Task: estimate the r²SCAN result for LaPt<sub>2</sub>Zn<sub>5</sub> in Immm.
Answer: N(E<sub>F</sub>) 0.41 per eV per atom